(001)-cut slab of alpha-PbO2-type TiO2 (Pbcn) with 3 cationic layers and vacuum on both sides, pristine surface, indexed using lattice parameters 4.5, 5.5 and 4.9 Å | r2SCAN+rVV10 (remark: not checked against measurements) | cation layer 1–2 spacing (surface layer = 1, avg. of both sides) 2.404 Å
3C-carborundum, migration of the nitrogen interstitial, path: the lowest for long-range travel, charge +1 | r2SCAN (remark: a change of spin could lower the barrier; not checked against measurements) | energy barrier to migration with the cell volume changed hydrostatically by -1.5% 2.678 eV | energy barrier to migration with the cell volume changed hydrostatically by +1.5% 2.738 eV | migration energy at -2% biaxial strain in the (001) plane for the most favorable orientation 2.645 eV | migration energy at +2% biaxial strain in the (001) plane for the most favorable orientation 2.739 eV | migration energy at -1% strain under uniaxial stress along [110], most favorable orientation 2.677 eV | migration energy at +1% strain under uniaxial stress along [110], most favorable orientation 2.687 eV
beta-gallia [C2/m, no. 12], substitutional carbon on the oxygen site, charge +1, spin 1/2, on the O site with 3 Ga at a mean 1.87 Å, about Cs symmetry, nucleus: Ga with 5 O at 1.90 to 2.07 Å, 2.99 Å from the atom with the most spin | HSE06 (remark: this charge is never the stable one; the isotropic part lacks core polarization) | smallest-magnitude principal value of the ⁶⁹Ga hyperfine tensor 28.9 MHz | ⁶⁹Ga A-tensor eigenvalue of intermediate magnitude 29.1 MHz | principal value of A(⁶⁹Ga) with the greatest magnitude 34.9 MHz
A-type lanthanum(III) oxide, interstitial hydrogen atom, lowest-energy configuration for each charge state | r2SCAN (remark: not checked against measurements) | V_rel (q = +1, E_F = VBM) 5.9 Å3 | relaxation volume ΔV_rel of the +1 charge state, Fermi energy at the conduction band edge 6.2 Å3 | biaxial strain coefficient of the formation energy ((001) plane, tensile strain positive) in charge state +1, Fermi energy at the valence-band maximum -52 meV/% | strain sensitivity of the defect formation energy under [100] uniaxial tensile stress, signed minimum over orientations (q = +1, Fermi level at VBM) -43 meV/% | max ∂E_form/∂ε for [100] uniaxial stress, tension positive, maximum taken over orientations, charge state q = +1, ε_F = VBM 7 meV/%